Compound, Symmetry, System, Theory, Remark, Result
Zr at the coincidence interface of Ru(0001) with bcc Ta(110), -, "one solute atom per 0.76 nm², matched at 6:5 surface cells, rotated by 19.5°, Ta strained by 0.2% and -1.8%", PBEsol, "the same calculation in r2SCAN missed its lab check; an idealized interface, with no sites tried inside the Ta; the conductor would break within itself first", "Rice-Wang change in work of separation per solute atom, solute on the Ru fracture surface (negative if embrittling) -1.20 eV"
a single Zn adatom at an A step (with a square microfacet) of Os(0001), -, -, transition-state theory on PBEsol with r2SCAN+rVV10's prefactor, the same calculation in r2SCAN+rVV10 missed its lab check on barriers, hop frequency per pathway on the terrace at 25 °C 4.2e+10 s⁻¹; hop frequency per pathway on the terrace at 100 °C 9.1e+10 s⁻¹
sapphire (aluminum(III) oxide), -, "germanium–calcium complex (Ge_Al–Ca_Al), charge +2, spin 1, about C1 symmetry, nucleus: Ca with 6 O at 2.07 to 2.35 Å, part of the defect, 4.13 Å from the atom with the most spin", HSE06, the isotropic part lacks core polarization, isotropic hyperfine coupling constant a_iso of ⁴³Ca -12.5 MHz; anisotropic ⁴³Ca hyperfine constant b (A∥ = a + 2b) -1.68 MHz
wurtzite aluminium nitride, P63mc, "scandium–sulfur complex (Sc_Al–S_N), charge 0, spin 1/2, about Cs symmetry, nucleus: Al with 3 N at 1.85 to 1.87 Å and 1 S at 2.19 Å, 3.71 Å from the atom with the most spin, mean of 2 alike", DD-PBE0 on HSE06 geometries, -, ²⁷Al quadrupolar coupling constant 10.5 MHz; Voronoi spin population of the atom 0.009 electrons
HfB2 (hafnium diboride), P6/mmm, "vacancy-mediated migration of osmium, on Hf's site, paired with a vacancy of Hf", RPBE on r2SCAN geometries, the same calculation in r2SCAN missed its lab check; may not be converged with the cell's size; an upper bound, diffusion activation energy at constant vacancy concentration 4.54 eV
decomposition of the BH adsorbate to B and H adatoms on rhodium (100), -, -, RPBE//rev-vdW-DF2, not checked against measurements, ΔE_rxn (species adsorbed separately) -0.32 eV
TiB2 (titanium diboride), P6/mmm, "nitrogen interstitial (N_i), most stable site, N taken from NH3 with release of H2", RPBE on rescaled r2SCAN geometries, not checked against measurements, dissolution energy neglecting zero-point vibrations 5.70 eV; ΔE_sol (with r2SCAN ZPE correction) 5.33 eV
short-circuited IrAl(110)/ZrO2(001)/IrAl(110) capacitor with a ferroelectric Pca2_1 film, -, "8 cation planes thick, CsCl-type IrAl strained to fit the film, abrupt single-domain model, polarization counted from cubic fluorite, polarized from bottom to top, with one O moved from the film's outermost layer into the electrode at the top interface, one per 80 Å², neutral cell, planes counted from the interface that the polarization points away from", r2SCAN+rVV10, not checked against measurements, local density of states at the Fermi energy in cation plane 1 0.056 per eV per cation; local density of states at the Fermi energy in cation plane 2 0.0025 per eV per cation; local density of states at the Fermi energy in cation plane 3 0.00019 per eV per cation; local density of states at the Fermi energy in cation plane 4 1.5e-05 per eV per cation; local density of states at the Fermi energy in cation plane 5 3.4e-05 per eV per cation; local density of states at the Fermi energy in cation plane 6 0.00038 per eV per cation
GaSb (gallium(III) antimonide), F-43m, "in biaxial tension in (111), equal strains in the plane, free along its normal", r2SCAN, -, relative volume change at 0.8% biaxial strain 1.3 %; relative volume change at 2% biaxial strain 3.2 %; relative volume change at 4% biaxial strain 6.4 %; relative volume change at 6% biaxial strain 9.7 %; relative volume change at 8% biaxial strain 12.9 %; relative volume change at 10% biaxial strain 16.3 %
As-vacancy defect near the interface between HfO2 and GaAs(110), -, "0.9 Å into the GaAs from interface 1, the upper (110) face of GaAs against HfO2, at a site bonded to 3 Ga + 1 Hf, Fermi level at the VBM of GaAs, against grey As", r2SCAN, one site in one model; includes a wider rearrangement of the stack; not converged with the cell's size; not checked against measurements, ΔHf (q = +1) 1.74 eV; ΔHf (q = 0) 2.26 eV; ΔHf (q = -1) 2.52 eV
amorphous In-Zn oxide (In:Zn = 2:1), -, "In atom (with a share of the trapped electrons; neighbours O at 2.14, 2.18, 2.21 and 2.33 Å; nearest metal In at 2.94 Å; 1.91 Å from the defect) at an O vacancy (charge 0; the missing O was bonded to 2 In and 1 Zn; nearest metals In at 1.5 Å, In at 1.9 Å, Zn at 2.1 Å, Zn at 3.6 Å and In at 3.6 Å)", r2SCAN, a learned potential made the glass; includes a lasting rearrangement of the glass, excess s-electron population in the atomic sphere over that of the same atom in the absence of the defect 0.14
amorphous InGaZnO_x (In/Ga/Zn molar ratio 2/1/3), -, "Zn atom (bonded to 4 O; 2.99 Å from the defect) at an O vacancy with two H 3.6 and 3.9 Å away (charge +2; as one H on metal and a hydroxyl; the missing O was bonded to 1 In and 3 Zn; the metals nearest to the vacant site are Zn at 1.7 Å, Zn at 2.2 Å, Zn at 2.2 Å, In at 2.5 Å and Zn at 3.0 Å)", LAK on r2SCAN geometries, "such values missed their lab check; a learned potential made the glass; the sign means little, as η is near 1", C_Q(⁶⁷Zn) -18.1 MHz